First-principles data

trigonal Br<sub>6</sub>Li<sub>2</sub>Po [P-31m] by r²SCAN+rVV10 -> computed band-gap energy 3.1 eV
Ag3CrO4F [P-43m] by HSE -> computed band-gap energy 2.5 eV
tetragonal BiLiO<sub>2</sub> [I4mm] by r²SCAN -> computed band-gap energy 2.1 eV
tetragonal B<sub>4</sub>Li<sub>2</sub>O<sub>7</sub> [I4<sub>1</sub>cd] by an optimally tuned hybrid -> computed band-gap energy 9.9 eV; vs expt.: optical gap = 7.3 eV (absorption edge)
tetragonal Ag<sub>2</sub>Br<sub>4</sub>Hg [I-4] by HSEsol -> computed band-gap energy 2.3 eV
triclinic B<sub>3</sub>Fe<sub>4</sub>O<sub>10</sub> [P1] by r²SCAN+U -> computed band-gap energy 0.5 eV
triclinic B<sub>3</sub>Ca<sub>2</sub>H<sub>13</sub> [P1] by HSE -> computed band-gap energy 3.9 eV
monoclinic BaP<sub>2</sub>S<sub>4</sub>Si<sub>3</sub> [P2<sub>1</sub>] by HSE -> computed band-gap energy 2.7 eV
cubic CaCeCsF<sub>6</sub> [F-43m] by r²SCAN+U -> computed band-gap energy 2.4 eV
K2BeF4 [Fd-3m] by r²SCAN -> computed band-gap energy 6.7 eV
Cs2Pt [Pnma] by r²SCAN+rVV10 -> computed band-gap energy 2.0 eV
rhombohedral Br<sub>3</sub>KMg [R3m] by HSE -> computed band-gap energy 4.5 eV
monoclinic AlLaN<sub>2</sub> [P2<sub>1</sub>/c] by HSE -> computed band-gap energy 3.6 eV
rhombohedral Au<sub>3</sub>Cs<sub>3</sub>PSb [R3m] by HSE -> computed band-gap energy 1.8 eV
rhombohedral Hf<sub>8</sub>Mg<sub>2</sub>Re<sub>3</sub>Rh<sub>7</sub> [R3m] by GGA-PBE -> computed band-gap energy 0.0 eV
tetragonal SnTh<sub>2</sub> [I4/mcm] by r²SCAN -> computed band-gap energy 0.0 eV
hexagonal AsLaPt [P-6m2] by r²SCAN -> computed band-gap energy 0.0 eV
CeCo5P3 [P4/mmm] by r²SCAN -> computed band-gap energy 0.0 eV
orthorhombic Bi<sub>2</sub>SSe<sub>2</sub> [Pnma] by HSE -> computed band-gap energy 1.6 eV
monoclinic Cl<sub>6</sub>Na<sub>3</sub>Ti [P2<sub>1</sub>/c] by GGA-PBE -> computed band-gap energy 0.1 eV
Fe2Ge [P6/mmm] by r²SCAN -> computed band-gap energy 0.0 eV
VBr3 [P63/mcm] by r²SCAN+rVV10 -> computed band-gap energy 0.3 eV
KZn4P3 [P4/mmm] by r²SCAN+rVV10 -> computed band-gap energy 0.6 eV
cubic AlCo<sub>6</sub>Ni<sub>16</sub>Y<sub>6</sub> [Fm-3m] by r²SCAN -> computed band-gap energy 0.0 eV
BaHf(BO3)2 [R-3c] by HSE -> computed band-gap energy 6.7 eV
monoclinic CaP<sub>4</sub> [P2<sub>1</sub>/c] by r²SCAN -> computed band-gap energy 0.6 eV
Cs2NbHO3 [Cm] by HSE -> computed band-gap energy 3.9 eV
CsRb2AuF4 [P-3m1] by G0W0 with spin-orbit coupling -> computed band-gap energy 6.4 eV
hexagonal BaNaP [P6<sub>3</sub>/mmc] by HSE -> computed band-gap energy 1.3 eV
orthorhombic Ag<sub>2</sub>Br<sub>6</sub>Pd [Fddd] by HSE -> computed band-gap energy 0.5 eV
NaOH [C2/c] by GGA-PBE -> computed band-gap energy 2.8 eV
Sr2BN2(N3) [R-3m] by HSE -> computed band-gap energy 3.3 eV